DFT results

According to PBEsol on r²SCAN+rVV10 geometries, RP Ba4Zr3O10 ((001) film at +2% biaxial strain, space group Cmce, the ideal Ruddlesden-Popper cell's axes a ≤ b) (remark: not checked against measurements) has an average barium Born charge along a of 2.62 e, a mean Ba BEC along b of 2.62 e, a mean Born effective charge Z*cc of Ba of 2.89 e, an average zirconium Born charge along a of 5.88 e, a mean Zr BEC along b of 5.88 e and a mean Born effective charge Z*cc of Zr of 5.88 e.

According to PBEsol on r²SCAN+rVV10 geometries, perovskite BaTiO3 with 1 Mg for Ti and 1 O vacancy in 8 formula units (lowest arrangement found, stress-free, space group Cm, pseudocubic axes a ≤ b ≤ c) (remark: not checked against measurements) has an average barium Born charge along a of 2.69 e, a mean Ba BEC along b of 2.69 e, a mean Born effective charge Z*cc of Ba of 2.91 e, an average titanium Born charge along a of 6.20 e, a mean Ti BEC along b of 6.20 e and a mean Born effective charge Z*cc of Ti of 5.41 e.

At the PBEsol on r²SCAN+rVV10 geometries level, BaTiO3 (perovskite, 8 f.u. cell, 1 Bi in place of Ba, 1 Sc in place of Ti) (one quasi-random cell, stress-free, space group R3m, pseudocubic axes a ≤ b ≤ c) (remark: not checked against measurements) shows an average barium Born charge along a of 2.82 e, a mean Ba BEC along b of 2.82 e, a mean Born effective charge Z*cc of Ba of 2.82 e, an average bismuth Born charge along a of 4.43 e, a mean Bi BEC along b of 4.43 e and a mean Born effective charge Z*cc of Bi of 4.43 e.